Calculated properties

DFT-LDA gives trigonal Ta2IrO6 (#164) (cell parameters taken from Ru2IrO6) a density of states within about 0.2 eV of the Fermi level of 0.671 states/eV per atom.

r²SCAN+rVV10 predicts that Co4RhNi (P-6m2) has a density of states within about 0.2 eV of the Fermi level of 0.675 states/eV per atom, a spin polarisation near the Fermi level of -54.67 %, a shear modulus (Hill average) of 107.1 GPa, a Young's modulus (Hill average) of 279.5 GPa, an elastic constant C11 of 390.2 GPa and an elastic constant C12 of 195.9 GPa.